{"compound": "GaAs grown at 1000 °C (anion share 0.67) with Be at a doping level of 10^20.6 cm⁻³", "method": "HSE (33% exact exchange) defect and phase energies in mass action", "log10 of the solubility limit in cm⁻³": 20.12, "supersaturation expressed as a chemical potential difference [eV]": 0.215}
{"compound": "CuGaSe2 grown at 950 °C (anion share 1, Cu share 1) with Li at a doping level of 10^19 cm⁻³", "method": "HSE (33% exact exchange) defect energies with mass action", "remark": "a lower limit", "log10 of the solubility limit in cm⁻³": 21.50}
{"compound": "GaAs with dopant densities of 10^16.5 cm⁻³ for Mg and 10^15 cm⁻³ for O after growth at 800 °C with anion share 0.05", "method": "Our DFT code (r2SCAN)", "remark": "an upper limit", "log10 of the solubility limit in cm⁻³": 10.00}
{"compound": "GaSe grown at 900 °C (anion share 0.7) with Zn at a doping level of 10^18.5 cm⁻³", "method": "HSE06 defect and phase energies in mass action", "log10 of the solubility limit in cm⁻³": 18.14, "supersaturation expressed as a chemical potential difference [eV]": 0.134}
{"compound": "Ge:Ga ([Ga] = 10^20.3 cm⁻³) grown at 900 °C", "method": "VASP (PBEsol with hybrid band edges)", "log10 of the solubility limit in cm⁻³": 20.67, "supersaturation expressed as a chemical potential difference [eV]": -0.282}
{"compound": "4H-SiC grown at T = 1425 °C with anion share 0.8 and doped with Ga to 10^17 cm^-3", "method": "HSE06 defect energies in mass action", "log10 of the solubility limit in cm⁻³": 17.91, "supersaturation expressed as a chemical potential difference [eV]": -0.551}
{"compound": "BAs with dopant densities of 10^18 cm⁻³ for Be and 10^16 cm⁻³ for O after growth at 900 °C with anion share 1", "method": "VASP (PBEsol)", "remark": "an upper limit", "log10 of the solubility limit in cm⁻³": 10.00}
{"compound": "ZnTe, doped with 10^20.2 cm⁻³ N, grown at 1000 °C with anion share 0.3 and 10^−1 bar of hydrogen, annealed at 500 °C", "method": "VASP (PBEsol with hybrid band edges)", "log10 of the solubility limit in cm⁻³": 17.49, "supersaturation expressed as a chemical potential difference [eV]": 0.700}
{"compound": "Li-doped (10^19 cm⁻³) CuInSe2 alloyed with 30% CuGaSe2 and grown at 650 °C with an anion share of 1 and a Cu share of 0.75", "method": "HSE with 33% exact exchange", "remark": "a lower limit", "log10 of the solubility limit in cm⁻³": 21.50}
{"compound": "thallium-doped Ge–25% Si alloy grown at 900 °C with a dopant concentration of 10^19.45 cm⁻³", "method": "VASP (PBEsol with hybrid band edges)", "log10 of the solubility limit in cm⁻³": 16.38}
{"compound": "C-doped GaP (10^17 cm⁻³) grown at 950 °C with an anion share of 0", "method": "HSE (33% exact exchange) defect and phase energies in mass action", "log10 of the solubility limit in cm⁻³": 15.47, "supersaturation expressed as a chemical potential difference [eV]": 0.495}